Crystal & Space group & Functional & Result \\
\hline
C18H10Br2N2O2S & C2/c & r2SCAN+rVV10 & mean Bader charge (C) 0.10 e; mean Bader charge (H) 0.09 e; mean Bader charge (O) -1.37 e; mean Bader charge (N) -1.26 e; mean Bader charge (S) 2.66 e; mean Bader charge (Br) -0.06 e \\
ScMgSn2 & P4/mmm & r2SCAN meta-GGA & colour CIELAB (L*) 82; colour CIELAB (a*) 1; colour CIELAB (b*) 4; colour CIELAB (C*) 4 \\
CoTi(PO4)2 & P-1 & r2SCAN+U shifted to the HSE06 gap & onset of direct absorption at 1 per μm 3.55 eV; computed onset above band gap 0.04 eV; onset of direct absorption at 10 per μm 3.87 eV; direct absorption at 589 nm 0.00 per μm; efficiency of an ideal solar cell 0.5 μm thick by direct absorption 1.1 % \\
Li$_{2}$Sc(HPO$_{4}$)(PO$_{4}$) & No. 4 & r2SCAN shifted to the HSE06 gap & onset of direct absorption at 1 per μm 7.05 eV; computed onset above band gap 0.09 eV; onset of direct absorption at 10 per μm 7.21 eV; direct absorption at 589 nm 0.00 per μm; efficiency of an ideal solar cell 0.5 μm thick by direct absorption 0.0 % \\
Y$_{3}$Rh$_{9}$Si$_{2}$Sb$_{3}$ & No. 189 & r2SCAN meta-GGA & reflectance (450 nm) 47 %; reflectance (550 nm) 51 %; reflectance (633 nm) 53 %; reflectance (650 nm) 53 % \\
La$_{6}$Ag$_{5}$Au intermetallic & No. 65 & r2SCAN meta-GGA & states at the Fermi level 0.80 per eV per atom \\
Na2SbAsTe4 & P2/m & r2SCAN+rVV10 shifted to the HSE06 gap & refractive index at long wavelengths 4.08; electronic permittivity 16.7; refractive index at 589 nm 5.30; birefringence at long wavelengths 0.756; birefringence at 589 nm 1.406; onset of direct absorption at 1 per μm 1.35 eV \\
francium zinc hydride FrZnH$_{3}$ & No. 14 & r2SCAN + SOC & valence spin splitting 0.00 meV; valence spin splitting coefficient α 0.00 eV Å; conduction spin splitting 0.00 meV; conduction spin splitting coefficient α 0.00 eV Å \\
Li$_{4}$Ni$_{3}$Fe(PO$_{4}$)$_{4}$ & No. 6 & r2SCAN+U shifted to the HSE06 gap & onset of direct absorption at 1 per μm 4.57 eV; computed onset above band gap 1.32 eV; onset of direct absorption at 10 per μm 5.32 eV; direct absorption at 589 nm 0.00 per μm; efficiency of an ideal solar cell 0.5 μm thick by direct absorption 0.2 % \\
Tl3Pu2TiTe6 & C2/m & r2SCAN+rVV10 & hole mass (at 7° from the normal to the ab plane) 0.38 m_e; hole mass (along b) 0.58 m_e; hole mass (at 7° from a) 0.69 m_e \\
manganese cobalt germanide MnCo$_{4}$Ge$_{6}$ & No. 121 & r2SCAN meta-GGA & mean Bader charge (Mn) 0.91 e; mean Bader charge (Co) -0.36 e; mean Bader charge (Ge) 0.09 e \\
strontium tin germanide Sr$_{5}$SnGe$_{2}$ & No. 140 & r2SCAN meta-GGA & reflectance (450 nm) 51 %; reflectance (550 nm) 47 %; reflectance (633 nm) 43 %; reflectance (650 nm) 42 % \\
SmMoO$_{4}$Cl & No. 12 & r2SCAN meta-GGA & quadrupole coupling size (Cl) 6.88 MHz; highest NQR line (Cl) 3.55 MHz \\
BaAu2Zn2 & I4/mmm & r2SCAN meta-GGA & elastic constant (C11) 87.8 GPa; elastic constant (C12) 42.5 GPa; elastic constant (C13) 57.5 GPa; elastic constant (C33) 73.3 GPa; elastic constant (C44) 21.9 GPa; elastic constant (C66) 7.9 GPa \\
scandium nickel silicide ScNiSi$_{2}$ & No. 63 & r2SCAN meta-GGA & nearest neighbours (Ni–Si) 2.19 Å; nearest neighbours (Sc–Si) 2.85 Å \\
LiVMoO$_{4}$Cl & No. 11 & HSE06 hybrid DFT & computed least direct gap 1.98 eV \\
C$_{14}$H$_{18}$Cl$_{2}$N$_{2}$Pd & No. 2 & r2SCAN+rVV10 shifted to the HSE06 gap & onset of direct absorption at 1 per μm 4.46 eV; computed onset above band gap 0.35 eV; onset of direct absorption at 10 per μm 5.30 eV; direct absorption at 589 nm 0.00 per μm; efficiency of an ideal solar cell 0.5 μm thick by direct absorption 0.0 % \\
chromium molybdenum sulfide CrMo$_{2}$S$_{4}$ & No. 15 & HSE06 hybrid DFT & electron mass in the lightest direction 1.8 m_e; electron mass in the heaviest direction 4.0 m_e; electron density of states mass 2.3 m_e; effective density of conduction states at 300 K 8.7e+19 per cm³; hole mass 3.9 m_e; hole mass in the lightest direction 3.1 m_e \\
ScRhAu$_{2}$ intermetallic & No. 123 & r2SCAN meta-GGA & states at Fermi level with spin-orbit coupling 0.17 per eV per atom \\
VW$_{2}$ intermetallic & No. 139 & r2SCAN meta-GGA & elastic constant (C11) 476 GPa; elastic constant (C12) 178 GPa; elastic constant (C13) 184 GPa; elastic constant (C33) 478 GPa; elastic constant (C44) 91.9 GPa; elastic constant (C66) 95.1 GPa \\
RhPdCuIn intermetallic & No. 216 & r2SCAN meta-GGA & unscreened plasma energy of free electrons 5.19 eV; plasmonic quality −ε1/ε2 at 633 nm 0.18; sunlight absorbed by an opaque piece 41 %; daylight through a 10 nm film 26 %; mean interband ε2 from 800 to 2500 nm 26 \\
C$_{2}$H$_{10}$Ce$_{2}$F$_{10}$N$_{2}$ & No. 15 & r2SCAN+rVV10 & energy above hull 97 meV/atom; cohesive energy 4.54 eV/atom; density 3.68 g/cm³ \\
CrSbSe$_{3}$ & No. 11 & r2SCAN+rVV10 & bulk over shear modulus 1.91; longitudinal sound speed 3.28 km/s; transverse sound speed 1.82 km/s; mean sound speed 2.03 km/s; Debye temperature 209 K; minimum lattice thermal conductivity 0.46 W/(m K) \\
Sr$_{4}$Pt$_{2}$Au intermetallic & No. 166 & r2SCAN meta-GGA & volume 29.1 Å³/atom \\